Computed values

Within HSE, Ti_W–H_ad complex in free-standing monolayer 2H-WSe₂ (remark: the same atoms are lower as another defect; not checked against measurements) is found to have a binding energy (positive if they attract) (between neutral defects) of 1.50 eV.

ordered Mg₀.₅Zn₀.₅Ag [Fm3̄m, no. 225] was studied in HSE (remark: not checked against measurements), where its ballistic conductance per area (across the (001) plane) equals 0.853 ×10¹⁵ S/m², its ballistic conductance per area (across the (110) plane) equals 0.838 ×10¹⁵ S/m², its ballistic conductance per area (across the (111) plane) equals 0.879 ×10¹⁵ S/m² and its ballistic conductance per area (mean over all planes) equals 0.855 ×10¹⁵ S/m².